Calculations on Sc2O3 [R-3] with DFT-r2SCAN yield a heat of formation of -3.83 eV atom⁻¹. Experiment gives Sc2O3 (Mn2O3 type, Ia-3) a formation enthalpy of -1908.6 kJ/mol (298 K).

With DFT-r2SCAN, we obtain for Cd₂OS [I4̄2d, no. 122] a heat of formation of -0.96 eV atom⁻¹.

With DFT-r2SCAN, we obtain for Fe₁₅Ir [Pm3̄m, no. 221] a heat of formation of -0.05 eV atom⁻¹.

With DFT-r2SCAN, we obtain for Hf₃Zr₆O [Cmc2₁, no. 36] a heat of formation of -0.60 eV atom⁻¹.

Calculations on Pd₃Sn₂P [Cmc2₁, no. 36] with DFT-r2SCAN yield a heat of formation of -0.47 eV atom⁻¹.

With DFT-r2SCAN, we obtain for Pd₈Sn [I4/mmm, no. 139] a heat of formation of -0.24 eV atom⁻¹.

Calculations on PtW₇Se₁₆ [P1, no. 1] with r²SCAN+rVV10 yield a heat of formation of -0.48 eV atom⁻¹.

With DFT-r2SCAN, we obtain for N₆S₅ (pentasulfur hexanitride) [C2/c, no. 15] a heat of formation of 0.68 eV atom⁻¹.

With r²SCAN+rVV10, we obtain for YB3O6 [C2/c] a heat of formation of -3.01 eV atom⁻¹.

Calculations on Y₃GaO₆ [P1̄, no. 2] (spin polarisation off) with DFT-r2SCAN yield a heat of formation of -3.33 eV atom⁻¹.

With DFT-r2SCAN, we obtain for Mo₂Ga₂C [P6₃/mmc, no. 194] a heat of formation of -0.15 eV atom⁻¹.

With r²SCAN+U, we obtain for Y₄NiMn₃O₁₂ [P1̄, no. 2] a heat of formation of -2.95 eV atom⁻¹.

Calculations on 1T-palladium ditelluride with optB86b-vdW yield a heat of formation of -0.33 eV atom⁻¹. Experimentally, it has a formation enthalpy of -75.75 kJ/mol, or -0.2617 eV/atom (298.15 K, solution calorimetry).

With r²SCAN+rVV10, we obtain for Ag₄CdGe₂S₇ [Cc, no. 9] a heat of formation of -0.37 eV atom⁻¹.

Calculations on Mn2FeWO6 [P1] with r²SCAN+U yield a heat of formation of -2.01 eV atom⁻¹.

Calculations on LaSiO₃F [P6̄2c, no. 190] with DFT-HSE06 yield a heat of formation of -3.51 eV atom⁻¹.

With DFT-PBEsol, we obtain for Y₂Co₂Al [Immm, no. 71] a heat of formation of -0.38 eV atom⁻¹.

Calculations on LiCoMnO₄ [Imma, no. 74] with DFT-r2SCAN yield a heat of formation of -1.92 eV atom⁻¹.

Calculations on Zn₈Ti₇NbF₄₈ [R3̄, no. 148] with r²SCAN0 yield a heat of formation of -3.39 eV atom⁻¹.

With DFT-r2SCAN, we obtain for Cu3Au-type Pt₃In a heat of formation of -0.43 eV atom⁻¹.

With DFT-r2SCAN, we obtain for BeThN [Cmcm] a heat of formation of -1.17 eV atom⁻¹.

With DFT-r2SCAN, we obtain for Dy₂HfO₅ [Cmcm, no. 63] a heat of formation of -3.85 eV atom⁻¹.

Calculations on Cs8Cd7FeIn8F48 [Cm] with DFT-r2SCAN yield a heat of formation of -2.79 eV atom⁻¹.

Calculations on YPaRh2 [P21/m] with DFT-r2SCAN yield a heat of formation of -0.92 eV atom⁻¹.